DFT results

According to r²SCAN with HSE06 band edges, a N-for-Ge substitution in zinc-blende GeSi (in the growth that favours it most, with chemical potentials relative to the elements of -2.23 eV for N and 0 eV for Ge) (remark: not converged with the cell's size; not checked against measurements) has an E$_{f}$(q = -2, E$_{F}$ = E$_{VBM}$) of 5.95 eV. At the LDA on r²SCAN+rVV10 geometries level, an unsupported (001) nanosheet comprising 6 cationic layers of orthorhombic Pca21-Hf$_{0.5}$Zr$_{0.5}$O$_{2}$ (polar axis c, Hf and Zr in alternate planes, with 2 NH3 taken up on each face per 26 Å² cell, faces named by its polarization as cut) (remark: not checked against measurements; the film left that phase as it relaxed, and what it became depends on the search; rough, as the bare film leaves this phase) shows a ΔE per adsorbed NH$_{3}$ with respect to the clean film (negative when adsorption is favored) of -1.498 eV. According to CCSD(T)//ωB97X-D3(BJ), the gas-phase dissociative electron attachment e⁻ + Bi(NMe2) → Bi⁻ + NMe2 (remark: not checked against measurements; a ground state's spin is unsure) has a thermochemical threshold at 0 K of 0.43 eV. According to HSE06-D3(BJ)//r²SCAN+rVV10 with a CCSD(T) cluster correction, the etch step (*Ge)(*GeH)2GeH + HF(g) + HF(g) → (*Ge)(*GeH)2GeF + HF(g) + H2(g) (HF replacing H, with a second HF as the proton's relay) on Ge(110) with a monolayer of H (one on each outermost Ge atom) (1.36 nm² cell) (remark: not checked against measurements) has a total adsorption energy of the two co-adsorbed reactants (negative for exothermic adsorption) of -0.38 eV, a net energy change from isolated reactants to isolated products of -0.25 eV, an E(adsorbed products) − E(separated reactants) of -0.68 eV and a desorption energy E$_{des}$ of both gas-phase products of 0.43 eV. According to r²SCAN+rVV10, the reaction C4H12NSi* + NH3 → C4H14N2Si + H* at a full inhibitor layer of bis(dimethylamino)dimethylsilane (bound by SiMe2(NMe2)2 + H* → SiC4H12N* + C2H7N; 2.1 per nm²) on a-SiO$_{2}$ (4.1 OH/nm²) (1.45 nm² cell) (remark: one patch of a glass that a learned potential made; the slab has a lower form) has a length of the H-O bond created by the reaction, measured in the product of 0.96 Å. According to rev-vdW-DF2, the reaction C2H2* → CHC* + H* on Al-terminated Al3Ta(110) (remark: not checked against measurements) has a ΔE$_{rxn}$ (species adsorbed separately) of 0.60 eV. At the r²SCAN+rVV10 level, the band of the rock of SiH3 bonded to Si (mixed with the motion of the slab's own bonds; 2 modes per cell) at the reacting site after the step SiH4(g) → SiH3* + H* (at two bonded surface atoms (bare Si and bare Si)) on Si(110) surface with all other sites capped by H (1.3 nm² cell) (remark: not checked against measurements; this method's intensities are noisy on Si and Ge, and weak ones by twofold or more; the product may have lower forms) shows an infrared band strength per cell for out-of-plane polarisation of 0.6 km/mol. According to r2SCAN, wurtzite InN has an on-site force constant of N along the softest direction of 13.3 eV/Å², an on-site force constant of N along the intermediate principal axis of 14.0 eV/Å² and a N self-force constant along the stiffest principal axis of 14.0 eV/Å². According to a collision-limit estimate on ωB97M-V//PBE0-D3(BJ), the gas-phase reaction Zr(NH2)2(NMe2)2 → Zr(NH2)(NMe2)2 + NH2 (remark: not checked against measurements) has an upper limit of log10 k∞ (k∞ in s⁻¹) at 200 °C of -28.3, an upper limit of log10 k∞ (k∞ in s⁻¹) at 300 °C of -20.4 and an upper limit of log10 k∞ (k∞ in s⁻¹) at 400 °C of -14.8. According to transition-state theory on optB88-vdW//r²SCAN+rVV10, the reaction Ru(tmm)(CO)3 → C7H5O3Ru* + H* (by C-H scission; Ru(tmm)(CO)3 = tricarbonyl(trimethylenemethane)ruthenium) at a full inhibitor layer of 3-hexyne (bound by hexyne → C6H9* + ½ H2; 3.3 per nm²) on clean Mo(110) (1.54 nm² cell, gas at 10 Pa) (remark: not checked against measurements; with estimated vibrations) has a log10 of the surface reaction rate constant relative to the adsorbed state, k in s⁻¹, T = 250 °C of -12.0. According to PBE0-D3(BJ)//ωB97X-D3(BJ), the gas-phase dissociative electron attachment e⁻ + HfCpH2 → HfCpH⁻ + H (remark: not checked against measurements) has a thermochemical threshold at 0 K of 2.70 eV. At the r²SCAN ΔSCF on r²SCAN+rVV10 geometries level, a C atom (in C6H16HfN2; bonded to 3 H and C; C-C 1.52 Å) of the adsorbed product of the step O-H* + O-Hf(NEtMe)3* → (O)2Hf(NEtMe)2* + HNEtMe (earlier: Hf(NEtMe)4 binds at O-H and loses NEtMe as HNEtMe) on OH-terminated m-HfO$_{2}$(-111) (terminal OH: 2.3 nm⁻², bridging OH: 2.3 nm⁻²) (coverage 0.76 per nm²) (remark: not checked against measurements; the product may have lower forms) shows a C 1s core-level shift vs. C bound to 3 H and another C in gas-phase TEMAH of -0.14 eV, an initial-state part of the C 1s shift (relative to C bonded to 3 H and C in gaseous Hf(NEtMe)4) of 0.81 eV and a final-state (screening) part of the C 1s shift (relative to C bonded to 3 H and C in gaseous Hf(NEtMe)4) of -0.95 eV. At the harmonic transition-state theory on optB88-vdW//rev-vdW-DF2 level, the reaction Zn(N(CH3)2)(C2H5)* → Zn(N(CH3)2)* + C2H5* on W(110) (remark: the same calculation in rev-vdW-DF2 missed its lab check on barriers) shows a log₁₀ of the forward rate constant k$_{f}$ (s⁻¹) at 200 °C of 7.8, a log₁₀ of the forward rate constant k$_{f}$ (s⁻¹) at 300 °C of 8.4, a log₁₀ of the forward rate constant k$_{f}$ (s⁻¹) at 400 °C of 8.8, a log10 of the reverse rate coefficient in s⁻¹ per surface site at 300 °C, for unit coverages of the reacting species of 4.4 and a log10 of the reactive sticking coefficient at 300 °C of 0.0. According to B2GP-PLYP-D3(BJ)//ωB97X-D3(BJ), the gas-phase dissociation dmamp → (CH3)2NCH2C(O)CH3 + CH3 (parent molecule: 1-dimethylamino-2-methyl-2-propoxyl radical) (remark: not checked against measurements) has a bond dissociation energy (BDE) at 0 K of -0.01 eV. At the collision-limit rate theory on PBE0-D3(BJ)//ωB97X-D3(BJ) level, the abstraction reaction BCl$_{3}$ + H → BCl$_{2}$ + HCl in the gas phase (remark: no saddle was found, and the real rate may be far lower) shows a log10 of an upper bound on the high-pressure-limit rate coefficient in cm³ molecule⁻¹ s⁻¹ at 100 °C of -16.0, a log10 of an upper bound on the high-pressure-limit rate coefficient in cm³ molecule⁻¹ s⁻¹ at 200 °C of -14.0, a log10 of an upper bound on the high-pressure-limit rate coefficient in cm³ molecule⁻¹ s⁻¹ at 300 °C of -12.7 and a log10 of an upper bound on the high-pressure-limit rate coefficient in cm³ molecule⁻¹ s⁻¹ at 400 °C of -11.8. At the r2SCAN level, an O atom (bonded to 4 In; 3.69 Å from the defect) at interstitial H (charge +1; as a hydroxyl; nearest metals In at 2.5 Å, In at 2.5 Å, In at 2.7 Å, In at 2.8 Å and In at 2.9 Å) in In$_{2}$O$_{3}$ (amorphous) (remark: such values missed their lab check; a learned potential made the glass) shows a ¹⁷O quadrupole coupling C_Q (eQV_zz/h) of 1.40 MHz and an electric field gradient asymmetry parameter of 0.63. According to r²SCAN on r²SCAN+rVV10 geometries, the reaction Si-C + H2O → Si-OH + H-C of one molecule with one Si-C bond in amorphous SiOCN with 11% H (modelled as Si40O40N18C10H14) (at one 1.86 Å bond picked as typical, with the attacked Si bonded to 2 O, 1 N and 1 C, and the leaving C to 2 H and 2 Si at angles of 109°, 110° and 112° to the bond) (remark: not checked against measurements; the glass is a bond-switching model) has an energy of the pre-reaction complex relative to the gas-phase molecule and the bare glass of -0.59 eV. According to r²SCAN+rVV10, bis(acetylacetonato)dioxomolybdenum adsorbed on a full inhibitor layer of acetic acid (bound by AcOH + NH2* → C2H3O2* + NH3; 4.3 per nm²), less one molecule per cell, on NH$_{2}$/NH-terminated amorphous Si$_{3}$N$_{4}$ (4.3 NH$_{2}$/nm², 4.3 NH/nm²) (1.16 nm² cell) (remark: crowded by its periodic images; one patch of a glass that a learned potential made; the slab has a lower form) has a minimum O(molecule)–H(surface) distance of 2.07 Å, a Mo height of the precursor above the pristine layer's top heavy atom of 0.1 Å and a sum of the Bader net atomic charges over the adsorbed molecule of -0.01 e. At the ωB97M-V//ωB97X-D3(BJ) level, gaseous La(OMe) (name: methoxolanthanum) (remark: not checked against measurements) shows an IE_ad of 5.28 eV, a vertical EA of 0.26 eV, an adiabatic electron affinity EA_ad of 0.32 eV and a vertical detachment energy of the anion of 0.44 eV. At the CCSD(T) with measured sublimation enthalpies level, the reaction Ru(CH2CHCHCH2)(PhEt)(g) + 13/2 HCHO(g) → Ru(s) + 6 C2H2(g) + 13/2 CO(g) + 17/2 H2(g) (PhEt: ethylbenzene) shows a ΔH_298K for the reaction of 12.14 eV. At the HSE06 level, a defect pair of H at an interstitial site and a F-for-O substitution in MgO (#225) (in its lowest form at each charge) (remark: the pair may not be bound; not checked against measurements) shows a Fermi level above E$_{V}$ at which the stable charge state changes between +2 and 0, for a hydrostatic volume change of -1.5% of 3.743 eV, a Fermi level above E$_{V}$ at which the stable charge state changes between +2 and 0, for a hydrostatic volume change of +1.5% of 3.696 eV, a charge transition level ε(+2/0) relative to the VBM at -2% biaxial strain in the (001) plane, most favorable defect orientation of 3.698 eV, a charge transition level ε(+2/0) relative to the VBM at +2% biaxial strain in the (001) plane, most favorable defect orientation of 3.646 eV, a defect level E(+2/0) − E$_{v}$ in the most stable orientation, uniaxially stressed along [110] to -1% strain of 3.688 eV and a defect level E(+2/0) − E$_{v}$ in the most stable orientation, uniaxially stressed along [110] to +1% strain of 3.657 eV. At the r2SCAN level, the asymmetric 54.0° grain boundary (-2 -11 8)/(-4 -1 2) (Σ63) in L12 Al3Sc shows an excess volume per unit area of 0.49 Å, a minimum Al-Al distance of 2.51 Å, a min. Al-Sc interatomic distance, d$_{min}$ of 2.71 Å and a minimum Sc-Sc distance of 3.17 Å. According to HSE06 on r²SCAN geometries, an O atom (bonded to 3 In; 2.97 Å from the defect) at an O vacancy holding one H (charge +1; as H on metal; the missing O was bonded to 3 In; nearest metals In at 2.1 Å, In at 2.3 Å, In at 2.5 Å, In at 3.1 Å and In at 3.2 Å) in amorphous indium-zinc oxide (5:1 In:Zn) (remark: such values missed their lab check; a learned potential made the glass) has a ¹⁷O quadrupole coupling C_Q (eQV_zz/h) of 4.48 MHz. At the B2GP-PLYP-D3(BJ)//ωB97X-D3(BJ) level, the gas-phase dissociative ionization e⁻ + TaF5(NMe3) → TaF5⁺ + NMe3 + 2 e⁻ (remark: not checked against measurements) shows a thermochemical threshold at 0 K of 14.94 eV. According to PBEsol, rutile-type TiO$_{2}$ ((001) film strained 25% of the way to the lattice of SnO2, space group I212121, the ideal rutile cell's axes a ≤ b) (remark: not checked against measurements; its symmetry isn't settled) has an a of 4.637 Å, a lattice parameter b of 4.637 Å, a cell parameter along the c axis of 2.924 Å and a formula unit volume V$_{fu}$ of 31.44 Å³. According to RPBE ΔSCF on r²SCAN+rVV10 geometries, a Cl atom (bonded to 3 Co of the surface) of reacted AlMe2Cl (split into CH3Al (on Co), CH3 (on Co) and Cl (on Co)) on bare Co(0001) (coverage 1.19 per nm²) (remark: not checked against measurements; other products may be lower) has a core-level Cl 2p3/2 binding-energy shift (relative to Cl bonded to Al in gaseous AlMe2Cl, after adding the adsorbate-free surface's work function) of -1.76 eV. According to rev-vdW-DF2//r²SCAN+rVV10, OH-terminated amorphous InGaZnO$_{4}$ (restructured, HCl uptake of 5.2 molecules nm⁻²) (1.16 nm² cell) (remark: a rebuilt layer, which a real surface needn't reach; one patch of a glass that a learned potential made) has a vacuum-level shift ΔE$_{vac}$ from the unmodified surface, with the slab-interior potential as reference of 1.48 eV. According to r2SCAN, the 1/2⟨110⟩{001} edge dislocation in CdTe (#216) (Burgers vector 1/2⟨110⟩, line along ⟨110⟩, glide plane (001), lowest core structure found, dipole array with cores 23 Å apart) (remark: not checked against measurements; the cell has little or no gap, so it may not be converged; microscopy shows another core structure; the crystal between the cell's cores is strongly sheared) has a minimum bond angle at the Cd core of 81 ° and a widest bond angle at the cadmium core of 142 °. According to r²SCAN+rVV10, the reaction P2(g) → P2* (adsorption of a growth species) on clean InP(110) (1.47 nm² cell) has a change in the cell's outward dipole (with the molecule adsorbed, from the slab before adsorption) of -0.22 e Å. According to B2GP-PLYP-D3(BJ)//ωB97X-D3(BJ), the gas-phase dissociative electron attachment e⁻ + MoMeCl3 → MoMeCl2⁻ + Cl (remark: not checked against measurements) has a thermochemical threshold at 0 K of 1.79 eV. According to r²SCAN ΔSCF, Y on Al's site in α-Al2O3 (R-3c) (charge 0, atom: O with 3 Al at 1.81 to 1.95 Å and 1 Y at 2.06 Å, 2.1 Å from the defect) (remark: such values missed their lab check) has a ΔBE(O 1s) vs. defect-free bulk of -0.30 eV, an initial-state contribution to the O 1s core-level shift relative to the perfect crystal of -0.28 eV and a core-hole screening component of the oxygen 1s XPS chemical shift vs. the defect-free crystal of -0.02 eV. According to r²SCAN + defect scattering theory, a substitutional Nb dopant in Cu (#225) has a dilute-limit defect resistivity per at.% of 16.6 μΩ cm per at.%.